First-principles data

Crystal; Symmetry; Method; Result
monoclinic RaAc2F8; C2/m; DFT-r2SCAN; "energy above the hull (EAH) 52 meV atom⁻¹; E_coh per atom 5.80 eV/atom; density ρ 7.10 g/cm3; ΔEf with SOC -4.383 eV/atom"
orthorhombic ScNiRhIr; Pmmm; DFT-r2SCAN; "Im ε_inter at ħω = 3 eV 16; Im ε_inter at ħω = 5 eV 8.9"
orthorhombic Ta5Si; Cmmm; DFT-r2SCAN; "Ta–Si nearest-neighbor distance 2.77 Å; nearest-neighbour spacing d(Ta–Ta) 2.77 Å"
hexagonal BaSrCu4Si2; P-6m2; DFT-r2SCAN; "abs(CQ) for Sr 50.1 MHz; max. NQR freq. (Sr) 8.34 MHz; electric field gradient (EFG) Vzz at silicon nuclei 1.81 ×10²¹ V/m²; EFG asymmetry (Si) 0.00"
trigonal ScCrPoO6; P-31c; DFT-r2SCAN; E(VB) − E(VB−1) in the spin channel of the valence-band maximum 0.00 eV
Zr3Cu4Ga2; C2/m; DFT-r2SCAN; "occupation n_4d per Zr atom 3.1; normalized first moment of the occupied Zr 4d projected density of states about EF -2.12 eV; occupation n_3d per Cu atom 9.6; normalized first moment of the occupied Cu 3d projected density of states about EF -3.31 eV; occupation n_4s per Ga atom 1.2; normalized first moment of the occupied Ga 4s projected density of states about EF -6.83 eV"
FrTiPo2; C2/c; r²SCAN+rVV10; "calculated direct band gap 1.02 eV; calculated Eg (with SOC) 0.93 eV"
LaPd2P2; I4/mmm; DFT-r2SCAN; "L* value 71; CIELAB red-green coordinate a* 0.00; colour coordinate b* -1; colour coordinate C* (CIELAB) 1"